Computed values

Ti3Co3GeSi2 in P-6 by PBEsol -> cell parameter a 6.018 Å, cell length c 3.669 Å